Computed values

formula & symmetry & case & method & N(E) within ~0.4 eV of E$_F$ [states/eV per atom] \\
\hline
Zr$_3$Cu$_2$Zn & Fd$\bar{3}$m, No. 227 & 6 GPa & LDA & 0.947 \\